Computed values

With Boltzmann equation in the hybrid HSE06+D3, with Pb's mass set to 87.6, we obtain for PbSrO2 [P21/m, no. 11] (temperature: 300, mass of: Pb, mass: 87.6) a mean lattice thermal conductivity at 300 K by the Boltzmann equation in HSE06, with one element's mass changed of 5.21 W/(m K), a lattice thermal conductivity in its best direction at 300 K by the Boltzmann equation in HSE06, with one element's mass changed of 8.71 W/(m K), a lattice thermal conductivity in its worst direction at 300 K by the Boltzmann equation in HSE06, with one element's mass changed of 1.66 W/(m K), a ratio of the best direction's lattice thermal conductivity to the worst's at 300 K by the Boltzmann equation in HSE06, with one element's mass changed of 5.25, a mean lattice thermal conductivity with one isotope of each element at 300 K by the Boltzmann equation in HSE06, with one element's mass changed of 5.22 W/(m K) and a mean width of the phonons, as a share of their frequency, at 300 K by the Boltzmann equation in HSE06, with one element's mass changed of 2.78 %.